First-principles data

At the DFT-r2SCAN level, the Ga-Al compound Ga₂Al₇ [Cmmm] shows a formation energy of 0.03 eV per atom. At the DFT-r2SCAN level, LiV2WO6 [R3] shows a formation energy of -2.45 eV per atom. At the r²SCAN+rVV10 level, ThSe₂Cl₂ [P-1] shows a formation energy of -1.89 eV per atom. At the DFT-r2SCAN level, Li₄BN₂(N₃) [P2/m] shows a formation energy of -0.60 eV per atom. According to r²SCAN+D4, GeSbTe₃ [R-3] has a formation energy of -0.11 eV per atom. At the DFT-r2SCAN level, Pb2MgUO6 [R3] shows a formation energy of -2.41 eV per atom. According to DFT-r2SCAN, RhH [Fm-3m] (no spin) has a formation energy of 0.07 eV per atom. At the r²SCAN+rVV10 level, Zn2I3Cl [C2] shows a formation energy of -0.84 eV per atom. According to DFT-PBEsol, the sodium arsenide Na₆As [R-3m] has a formation energy of -0.14 eV per atom. According to DFT-r2SCAN, the Mg-Zn-Ga compound Mg₂Zn₃Ga [P6₃/mmc] has a formation energy of -0.14 eV per atom. According to optB86b-vdW, TlC₂N₃ [Cmcm] has a formation energy of 0.24 eV per atom. According to r²SCAN+rVV10, the barium zinc germanide BaZnGe [P6₃/mmc] has a formation energy of -0.60 eV per atom. According to DFT-r2SCAN, Y₄GeS₃ [R-3m] has a formation energy of -1.98 eV per atom. According to optB86b-vdW, AuGeAs [C2] has a formation energy of -0.06 eV per atom. At the DFT-r2SCAN level, La₂CO [R-3m] shows a formation energy of -1.59 eV per atom. According to DFT-r2SCAN, In₄SiF₈ [P-1] has a formation energy of -2.47 eV per atom. According to r²SCAN+rVV10, the sodium lithium copper sulfide Na₂Li₂Cu₄S₅ [I-4m2] has a formation energy of -0.78 eV per atom. At the DFT-r2SCAN level, K2Li3InO4 [P-1] shows a formation energy of -1.78 eV per atom. At the r²SCAN+D4 level, HfNBr (hafnium nitride bromide) [Pmmn] shows a formation energy of -1.94 eV per atom. According to r²SCAN+rVV10, NaWO₃(OH)·H₂O [P2₁] has a formation energy of -1.75 eV per atom. At the r²SCAN+rVV10 level, RbAlO₂ (rubidium aluminate) [I-42d] shows a formation energy of -2.83 eV per atom. At the r²SCAN+D4 level, Hg(IO₃)₂ (mercuric iodate) [P2₁/c] shows a formation energy of -0.36 eV per atom. At the r²SCAN+rVV10 level, the lithium calcium yttrium nitride LiCaYN₂ [P3m1] shows a formation energy of -1.22 eV per atom. At the DFT-r2SCAN level, the vanadium chromium hydride VCrH₂ [P2/m] shows a formation energy of -0.05 eV per atom. At the DFT-r2SCAN level, the lithium aluminum silicide LiAlSi [P-6m2] shows a formation energy of -0.02 eV per atom. According to r²SCAN+rVV10, the barium lead antimonide BaPb₂Sb [P4/mmm] has a formation energy of -0.53 eV per atom. At the DFT-r2SCAN level, Y₄As₃Se [Pm-3m] shows a formation energy of -1.92 eV per atom. As measured, LuI3 (R-3) has a formation enthalpy of -548 kJ/mol, or -1.42 eV/atom (298 K). According to HSE06+D3, LuI3 [R-3] has a formation energy of -1.53 eV per atom. According to DFT-r2SCAN, Mg3In [Cmmm] has a formation energy of -0.07 eV per atom. When ZnMoO4 (P-1) is measured, the formation enthalpy is -1139.7 kJ/mol. According to DFT-r2SCAN, ZnMoO₄ (zinc molybdate) [I-4] (spin-restricted) has a formation energy of -1.94 eV per atom. Experiment gives YH3 (P-3c1) a formation enthalpy of -64 kcal/mol (298.15 K). According to DFT-r2SCAN, YH3 [Fm-3m] has a formation energy of -0.63 eV per atom. When ICl (α, P21/c) is measured, the formation enthalpy is -8.44 kcal/mol (298 K). According to r²SCAN+rVV10, ICl [Aem2] has a formation energy of -0.21 eV per atom.